First-principles data

We ran DFT-r2SCAN on MoRu7 (space group P-6m2) and found that its mean ε2 over 800–2500 nm (interband only, no Drude term) is 63. We ran DFT-r2SCAN on Hf$_2$Pd$_2$Sn (space group No. 127) and found that its mean ε2 over 800–2500 nm (interband only, no Drude term) is 32. When Co2Ni2Rh (space group C2/m) is calculated with DFT-r2SCAN, the mean ε2 over 800–2500 nm (interband only, no Drude term) is 57. When Pd8AuIn2 (space group C2/m) is calculated with DFT-r2SCAN, the mean ε2 over 800–2500 nm (interband only, no Drude term) is 40. We ran DFT-r2SCAN on MnSi$_2$ (space group No. 123) and found that its mean ε2 over 800–2500 nm (interband only, no Drude term) is 12. When PtRh$_2$Ta$_2$ (space group No. 12) is calculated with DFT-r2SCAN, the mean ε2 over 800–2500 nm (interband only, no Drude term) is 52. When Hf$_6$RuTe$_2$ (space group No. 189) is calculated with DFT-r2SCAN, the mean ε2 over 800–2500 nm (interband only, no Drude term) is 34. We ran DFT-r2SCAN on YZrNbN3 (space group P21/m) and found that its mean ε2 over 800–2500 nm (interband only, no Drude term) is 17. When NbNiPtRh (space group No. 119) is calculated with DFT-r2SCAN, the mean ε2 over 800–2500 nm (interband only, no Drude term) is 36. When SrRh2Ga3 (space group P6/mmm) is calculated with DFT-r2SCAN, the mean ε2 over 800–2500 nm (interband only, no Drude term) is 28. We ran DFT-r2SCAN on Cu3Ag (space group P63/mmc) and found that its mean ε2 over 800–2500 nm (interband only, no Drude term) is 3.8. We ran DFT-r2SCAN on PdPtAuZn (space group P4mm) and found that its mean ε2 over 800–2500 nm (interband only, no Drude term) is 17. When In$_3$Sn$_2$Sr$_3$ (space group No. 63) is calculated with DFT-r2SCAN, the mean ε2 over 800–2500 nm (interband only, no Drude term) is 25. When InTi$_2$V$_2$ (space group No. 139) is calculated with DFT-r2SCAN, the mean ε2 over 800–2500 nm (interband only, no Drude term) is 30. We ran DFT-r2SCAN on Mg$_5$Ru (space group No. 12) and found that its mean ε2 over 800–2500 nm (interband only, no Drude term) is 33. When As$_2$La$_4$SeSi (space group No. 10) is calculated with r2SCAN+rVV10, the mean ε2 over 800–2500 nm (interband only, no Drude term) is 14. When ordered LaCu$_2$Sn$_{0.5}$Ge$_{1.5}$ (space group No. 115) is calculated with DFT-r2SCAN, the mean ε2 over 800–2500 nm (interband only, no Drude term) is 23. We ran DFT-r2SCAN on Lu2OsPd (space group P4/mmm) and found that its mean ε2 over 800–2500 nm (interband only, no Drude term) is 34. When LaPPd$_2$Sn (space group No. 129) is calculated with DFT-r2SCAN, the mean ε2 over 800–2500 nm (interband only, no Drude term) is 27. When Co$_4$Fe$_3$Mn (space group No. 123) is calculated with DFT-r2SCAN, the mean ε2 over 800–2500 nm (interband only, no Drude term) is 19. When Hf$_2$PdTi (space group No. 123) is calculated with DFT-r2SCAN, the mean ε2 over 800–2500 nm (interband only, no Drude term) is 42. We ran DFT-r2SCAN on Ca$_2$Ge$_2$Pd (space group No. 12) and found that its mean ε2 over 800–2500 nm (interband only, no Drude term) is 17. We ran DFT-r2SCAN on CuPd$_6$Te (space group No. 12) and found that its mean ε2 over 800–2500 nm (interband only, no Drude term) is 55. When SiSr$_2$Zn (space group No. 38) is calculated with DFT-r2SCAN, the mean ε2 over 800–2500 nm (interband only, no Drude term) is 19.